Relaxed structures from a DFT study of Cl on O's site next to a vacancy of Cu in Cu2O (Pn-3m)

They can include metastable forms, forms that only their symmetry keeps from distorting, and reference structures, such as a clean host or a free molecule. Many lattices were held, and may come from another functional. Learned potentials proposed many of the starting structures, and made any amorphous part.

A supercell with the defect (1 Cl, 79 Cu and 39 O atoms), relaxed in r2SCAN:
119
Lattice="-8.494 4.247 8.494 8.494 -8.494 4.247 8.494 4.247 8.494" pbc="T T T"
Cu 2.123 -0.117 2.109
O 3.237 -1.081 3.223
Cu 6.296 -6.32 4.246
Cu -0.003 -0.003 4.235
Cu 2.098 2.104 4.216
Cu 4.268 -4.258 4.254
Cu 2.154 -2.14 4.271
Cu 4.281 -0.002 4.276
O 5.31 -3.171 5.314
O -3.195 1.06 5.318
O 1.051 1.057 5.3
O 5.324 1.077 5.325
Cu 8.367 -6.382 6.364
Cu 6.364 -4.214 6.404
Cu 4.264 -2.095 6.38
Cu -2.138 -0.005 6.382
Cu 2.135 0.02 6.369
Cu 6.397 0.024 6.39
Cu -4.258 2.125 6.377
Cu 0 2.124 6.373
Cu 4.264 2.137 6.388
O -1.081 -1.076 7.439
O 3.22 -1.012 7.439
O 7.462 -1.045 7.444
O -5.332 3.189 7.427
O -1.059 3.191 7.435
O 7.427 -5.257 7.491
O 3.197 3.191 7.451
O 7.525 3.312 7.518
Cu 6.354 -6.345 8.522
Cu 4.243 -4.234 8.51
Cu 8.504 -4.205 8.543
Cu 2.151 -2.088 8.477
Cu 6.389 -2.102 8.498
Cu 10.627 -2.108 8.506
Cu -0.013 -0.008 8.492
Cu 8.522 0.015 8.514
Cu 4.298 0.058 8.483
Cu -2.115 2.113 8.488
Cu 2.123 2.127 8.494
Cu 6.444 2.212 8.473
Cu -4.26 4.239 8.488
Cu 0.003 4.249 8.501
O 1.09 -3.153 9.53
O -3.174 1.043 9.544
O 1.05 1.066 9.545
O 5.371 1.129 9.526
O 5.325 -3.171 9.553
O 9.583 -3.157 9.594
O 9.6 1.047 9.595
Cu 2.171 -4.241 10.545
Cu -0.005 -2.076 10.538
Cu 6.38 -4.235 10.619
Cu 10.641 -4.232 10.642
Cu 12.775 -2.174 10.62
Cu 4.278 -2.086 10.606
Cu 8.499 -2.104 10.646
Cu -2.117 -0.018 10.61
Cu 2.149 0.033 10.598
Cu 6.398 0.042 10.6
Cu 10.657 -0.029 10.64
Cu -4.214 2.099 10.634
Cu 0.003 2.136 10.615
Cu 4.279 2.152 10.601
Cu -2.122 4.247 10.624
Cu 2.124 4.244 10.63
Cu 8.502 2.051 10.675
Cu 6.303 4.25 10.672
O -1.066 -1.09 11.673
O 11.724 -1.097 11.686
O 3.232 -1.004 11.668
O 7.411 -1.048 11.688
O -1.049 3.196 11.687
O 3.185 3.171 11.682
O 7.438 3.188 11.657
Cu 2.111 -2.137 12.604
Cu 6.356 -2.121 12.746
Cu -0.015 -0.02 12.735
Cu 4.286 0.045 12.743
Cu 8.489 0.004 12.748
Cu -2.115 2.135 12.747
Cu 2.115 2.11 12.736
Cu 4.24 4.242 12.745
Cu 12.753 -4.236 12.76
Cu 10.64 -2.133 12.752
Cu 6.392 2.142 12.751
Cu -0.017 4.271 12.77
Cu 2.086 6.39 12.784
Cl 0.718 -3.53 13.458
O 5.299 -3.203 13.798
O 9.562 -3.187 13.809
O 13.787 -3.155 13.837
O 1.042 1.048 13.791
O 5.338 1.086 13.828
O 9.558 1.061 13.812
O 1.006 5.35 13.852
Cu 4.218 -2.152 14.843
Cu 2.095 -0.025 14.84
Cu 8.501 -2.123 14.866
Cu 12.715 -2.11 14.898
Cu 6.389 0.007 14.879
Cu 10.61 0.002 14.886
Cu 0.004 2.127 14.865
Cu 4.25 2.136 14.869
Cu 8.491 2.121 14.873
Cu 2.088 4.274 14.879
Cu -0.031 6.445 14.93
O 3.158 -1.085 15.895
O 7.446 -1.062 15.931
O 3.168 3.193 15.908
O 11.657 -1.056 15.966
Cu 6.385 -2.112 17.003
Cu 4.241 -0.045 16.975
Cu 8.507 0.011 16.991
Cu 6.371 2.084 16.998
Cu 4.243 4.239 16.977
Cu 2.182 6.3 16.987
O 5.323 0.991 18.048
Cu 6.419 -0.02 19.15
